Simulation summary

gamma-Ca2SiO4 (Pnma) was studied in HSE06 (on a learned potential's structures, which DFT didn't relax again where its forces were small, with any size correction from that potential's own relaxations, and in HSE06's lattice), where its lowest barrier to long-range interstitial Cu migration with the HSE06 hybrid functional equals 0.179 eV.
Within a search for hops corrected in HSE06 (with a learned potential, which alone relaxed some or all structures), orthorhombic yttrium orthoferrite (Pnma, no. 62) is found to have a lowest barrier to long-range interstitial Cu migration with the HSE06 hybrid functional of 0.623 eV.
Within HSE06 (on a learned potential's structures, which DFT didn't relax again where its forces were small, with any size correction from that potential's own relaxations, and in HSE06's lattice), tetragonal Al2TeO6 (P42/mnm, no. 136) (ion: Cu, by: interstitial, directions: 1) is found to have a lowest barrier to long-range interstitial Cu migration with the HSE06 hybrid functional of 1.11 eV.
Within a search for hops corrected in HSE06 (with a learned potential, which alone relaxed some or all structures), Th2TiO6 (P212121) is found to have a lowest barrier to long-range interstitial Cu migration with the HSE06 hybrid functional of 1.575 eV.
rhombohedral Sc3AlO6 (R-3, no. 148) was studied in a search for hops corrected in HSE06 (with a learned potential, which alone relaxed some or all structures), where its lowest barrier to long-range interstitial Cu migration with the HSE06 hybrid functional equals 1.373 eV.
trigonal ScGeO3 (P-31m, no. 162) (ion: Cu, by: interstitial, directions: 1) was studied in a search for hops corrected in HSE06 (with a learned potential, which alone relaxed some or all structures), where its lowest barrier to long-range interstitial Cu migration with the HSE06 hybrid functional equals 0.381 eV.
Within a search for hops corrected in HSE06 (with a learned potential, which alone relaxed some or all structures), orthorhombic Gd2WO6 (P212121, no. 19) is found to have a lowest barrier to long-range interstitial Cu migration with the HSE06 hybrid functional of 1.55 eV.
rhombohedral V3MoO6 (R-3, no. 148) (ion: Cu, by: interstitial, directions: 1) was studied in a search for hops corrected in HSE06 (with a learned potential, which alone relaxed some or all structures), where its lowest barrier to long-range interstitial Cu migration with the HSE06 hybrid functional equals 0.888 eV.
tetragonal BaCo2Nb2O8 (I41/acd, no. 142) was studied in a search for hops corrected in HSE06 (with a learned potential, which alone relaxed some or all structures) (remark: here with no correction for the supercell's size), where its lowest barrier to long-range interstitial Cu migration with the HSE06 hybrid functional equals 0.956 eV.
trigonal GaSiO3 (P-31m, no. 162) was studied in a search for hops corrected in HSE06 (with a learned potential, which alone relaxed some or all structures), where its lowest barrier to long-range interstitial Cu migration with the HSE06 hybrid functional equals 0.349 eV.
orthorhombic Co2Mn3O8 (Pmn21, no. 31) (ion: Cu, by: interstitial, directions: 1) was studied in a search for hops corrected in HSE06 (with a learned potential, which alone relaxed some or all structures), where its lowest barrier to long-range interstitial Cu migration with the HSE06 hybrid functional equals 0.569 eV.
Within a search for hops corrected in HSE06 (with a learned potential, which alone relaxed some or all structures), rhombohedral Ca3UO6 (tricalcium uranate) (R-3, no. 148) (ion: Cu, by: interstitial, directions: 1) is found to have a lowest barrier to long-range interstitial Cu migration with the HSE06 hybrid functional of 0.723 eV.
Within a search for hops corrected in HSE06 (with a learned potential, which alone relaxed some or all structures), rhombohedral Ho6NpO12 (R-3, no. 148) is found to have a lowest barrier to long-range interstitial Cu migration with the HSE06 hybrid functional of 1.542 eV.
triclinic Ba2PbO3 (P-1, no. 2) (ion: Cu, by: interstitial, directions: 1) was studied in a search for hops corrected in HSE06 (with a learned potential, which alone relaxed some or all structures), where its lowest barrier to long-range interstitial Cu migration with the HSE06 hybrid functional equals 1.476 eV.
monoclinic Mn2O(BO3) (P21/c, no. 14) was studied in a search for hops corrected in HSE06 (with a learned potential, which alone relaxed some or all structures), where its lowest barrier to long-range interstitial Cu migration with the HSE06 hybrid functional equals 0.309 eV.
Within HSE06 (on a learned potential's structures, which DFT didn't relax again where its forces were small, with any size correction from that potential's own relaxations, and in HSE06's lattice), Ni3V2O8 (Cmce) is found to have a lowest barrier to long-range interstitial Cu migration with the HSE06 hybrid functional of 0.739 eV.
Within a search for hops corrected in HSE06 (with a learned potential, which alone relaxed some or all structures), 4H-barium manganite is found to have a lowest barrier to long-range interstitial Cu migration with the HSE06 hybrid functional of 2.70 eV.
Within a search for hops corrected in HSE06 (with a learned potential, which alone relaxed some or all structures), tetragonal Ca2ZnN2 (I4/mmm, no. 139) (remark: here with no correction for the supercell's size) is found to have a lowest barrier to long-range interstitial Cu migration with the HSE06 hybrid functional of 1.099 eV.
Within HSE06 (on a learned potential's structures, which DFT didn't relax again where its forces were small, with any size correction from that potential's own relaxations, and in HSE06's lattice), trigonal MnSnTeO6 (P321, no. 150) is found to have a lowest barrier to long-range interstitial Cu migration with the HSE06 hybrid functional of 0.296 eV.
pyrochlore Y2Ti2O7 (Fd-3m) (ion: Cu, by: interstitial, directions: 1) was studied in HSE06 (on a learned potential's structures, which DFT didn't relax again where its forces were small, with any size correction from that potential's own relaxations, and in HSE06's lattice), where its lowest barrier to long-range interstitial Cu migration with the HSE06 hybrid functional equals 1.303 eV.
Within a search for hops corrected in HSE06 (with a learned potential, which alone relaxed some or all structures), zircon-type yttrium arsenate (I41/amd, no. 141) (ion: Cu, by: interstitial, directions: 1) is found to have a lowest barrier to long-range interstitial Cu migration with the HSE06 hybrid functional of 0.032 eV.
monoclinic Ga4ZrO8 (C2/m, no. 12) was studied in HSE06 (on a learned potential's structures, which DFT didn't relax again where its forces were small, with any size correction from that potential's own relaxations, and in HSE06's lattice), where its lowest barrier to long-range interstitial Cu migration with the HSE06 hybrid functional equals 0.146 eV.
orthorhombic MgV2O5 (Cmcm, no. 63) was studied in a search for hops corrected in HSE06 (with a learned potential, which alone relaxed some or all structures), where its lowest barrier to long-range interstitial Cu migration with the HSE06 hybrid functional equals 0.616 eV.
NaSmCoWO6 (P21) was studied in a search for hops corrected in HSE06 (with a learned potential, which alone relaxed some or all structures), where its lowest barrier to long-range interstitial Cu migration with the HSE06 hybrid functional equals 0.683 eV.
Within HSE06 (on a learned potential's structures, which DFT didn't relax again where its forces were small, with any size correction from that potential's own relaxations, and in HSE06's lattice), geikielite (magnesium titanate) is found to have a lowest barrier to long-range interstitial Cu migration with the HSE06 hybrid functional of 1.751 eV.
orthorhombic Gd2HfO5 (Cmcm, no. 63) was studied in HSE06 (on a learned potential's structures, which DFT didn't relax again where its forces were small, with any size correction from that potential's own relaxations, and in HSE06's lattice), where its lowest barrier to long-range interstitial Cu migration with the HSE06 hybrid functional equals 1.399 eV.
Within HSE06 (on a learned potential's structures, which DFT didn't relax again where its forces were small, with any size correction from that potential's own relaxations, and in HSE06's lattice), trigonal SrGeTeO6 (P312, no. 149) (remark: here with no correction for the supercell's size) is found to have a lowest barrier to long-range interstitial Cu migration with the HSE06 hybrid functional of 0.445 eV.
Within a search for hops corrected in HSE06 (with a learned potential, which alone relaxed some or all structures), CaAlO(BO3) (Ccc2) (ion: Cu, by: interstitial, directions: 1) (remark: here with no correction for the supercell's size) is found to have a lowest barrier to long-range interstitial Cu migration with the HSE06 hybrid functional of 0.82 eV.
Within a search for hops corrected in HSE06 (with a learned potential, which alone relaxed some or all structures), LuRhO3 perovskite is found to have a lowest barrier to long-range interstitial Cu migration with the HSE06 hybrid functional of 0.473 eV.
wakefieldite (yttrium orthovanadate) (ion: Cu, by: interstitial, directions: 1) was studied in HSE06 (on a learned potential's structures, which DFT didn't relax again where its forces were small, with any size correction from that potential's own relaxations, and in HSE06's lattice), where its lowest barrier to long-range interstitial Cu migration with the HSE06 hybrid functional equals 0.046 eV.
Within HSE06 (on a learned potential's structures, which DFT didn't relax again where its forces were small, with any size correction from that potential's own relaxations, and in HSE06's lattice), inverse trirutile Cr2WO6 (P42/mnm) is found to have a lowest barrier to long-range interstitial Cu migration with the HSE06 hybrid functional of 0.418 eV.
Within a search for hops corrected in HSE06 (with a learned potential, which alone relaxed some or all structures), tetragonal Ba3SiO5 (tribarium silicate) (I4/mcm, no. 140) (ion: Cu, by: interstitial, directions: 1) (remark: here with no correction for the supercell's size) is found to have a lowest barrier to long-range interstitial Cu migration with the HSE06 hybrid functional of 0.853 eV.